When unstrained VC (NaCl type, Fm-3m) is measured, the band gap is 0 eV (a metal, no gap). WC-type VC (-2% biaxial strain in the (0001) plane) was studied in WC, where its calculated band gap equals 0.00 eV.